PBEsol on HSE06+D3(BJ) geometries predicts that an S vacancy with added 2 F (charge +2; 1.2 Å into the monolayer MoS2 from the interface; nearest its centre are F at 1.3 Å, Mo at 2.2 Å and S at 2.2 Å) in a stack of a-SiO2/ML-MoS2 (remark: atoms' shifts narrowly missed their lab check; one small model of the interface) has an initial-state Mo 3d binding-energy shift caused by the defect (one atom 2.2 Å from the defect's centre) of 1.39 eV, an initial-state S 2p binding-energy shift caused by the defect (one atom 2.2 Å from the defect's centre) of 3.61 eV, an initial-state S 2p binding-energy shift caused by the defect (one atom 2.7 Å from the defect's centre) of 1.07 eV, an initial-state S 2p binding-energy shift caused by the defect (one atom 2.9 Å from the defect's centre) of 1.06 eV, an initial-state Mo 3d binding-energy shift caused by the defect (one atom 2.9 Å from the defect's centre) of 1.26 eV and an initial-state Mo 3d binding-energy shift caused by the defect (one atom 3.4 Å from the defect's centre, the lower in value of 2 sorts there) of 1.00 eV.